* defect chalcopyrite zinc selenogallate (space group I-4): HSE06+D3 calculated band gap 2.65 eV [expt.: band gap 2.2 eV (defect chalcopyrite, 298 K, approximate)]
* InCl (indium monochloride) (space group P4/nmm), (102) facet: r2SCAN+rVV10 surface energy 0.23 J/m²
* MgH2F4 (space group P2_1/c): r2SCAN+rVV10 volume 9.1 Å³ per atom
* MgO: MgO with 1 B, 1 O and 2 H added, and 2 Mg removed, in charge state −1, structure 446801: PBEsol energy from the start -1.22 eV
* ZnK2Si2O6 (space group C222_1): r2SCAN meta-GGA net magnetic moment 0.00 μB per atom
* r-boron monosulfide: r2SCAN meta-GGA density 2.46 g/cm³, energy above competing phases 6 meV/atom, cohesive energy 5.05 eV/atom
* Sn2Ti4C3 (space group P-3m1): r2SCAN meta-GGA density 6.25 g/cm³, cohesive energy 6.08 eV/atom, states at Fermi level 0.277 per eV per atom
* PdRuLa2 (space group Amm2): r2SCAN meta-GGA net magnetic moment 0.00 μB per atom
* K2La6Te7 (space group Fm-3m): r2SCAN+rVV10 volume 36.4 Å³ per atom
* CrOBr (chromium oxide bromide) (space group Pmmn), compare: mixture: DFT (PBEsol) band gap in PBEsol 0.37 eV
* IrNi3Nd2P4 (space group P-4m2): r2SCAN meta-GGA volume 15.3 Å³ per atom
* SnCaSr3O6 (space group R-3c): PBEsol, harmonic lowest optical phonon at Γ (negative if imaginary) by PBEsol 105 cm⁻¹, highest phonon at Γ without the LO shift by PBEsol 585 cm⁻¹, lowest phonon among the waves that double the cell (negative if imaginary) by PBEsol 68 cm⁻¹, most imaginary phonon (negative, or 0 if there is none) by PBEsol 0 cm⁻¹, top of the phonon spectrum by PBEsol 590 cm⁻¹, mean phonon frequency by PBEsol 272 cm⁻¹
* UN2 (uranium dinitride) (space group Fm-3m): HSE06 hybrid DFT calculated least direct gap 1.77 eV
* cubic lanthanum oxide fluoride (space group F-43m): r2SCAN meta-GGA calculated least direct gap 5.37 eV
* SnIn2Pd2Mg (space group R3m): DFT-LDA formation energy -0.50 eV per atom
* GaInHgS4 (space group I-4), (100) facet: band alignment in G0W0 (on r2SCAN's bands) ionisation energy by G0W0 7.97 eV, electron affinity by G0W0 at the most stable face 5.28 eV